DFT results

According to evGW0@r2SCAN, yttrium orthotantalate (space group Cmc2$_{1}$) has a calculated E$_{g}$ of 5.71 eV. Measurements on YTaO4 (phase not stated) find an optical gap of 5.1 eV (absorbance spectrum).